Compound	Case	Functional	Remark	Effective correlation energy U (charge 0) [eV]
H at an interstitial site near the interface between (1-100)-oriented 4H-SiC and its SiO2 overlayer	1.8 Å into the amorphous SiO2 from interface 2, bonded to 1 O at charge +1, bonded to 1 O at charge -1	HISS	one site in one model; involves a charge that breaks a bond of the interface's own; the H stays a proton, with its electrons on the stack's own atoms; the same calculation in HSE06 missed its lab check	0.86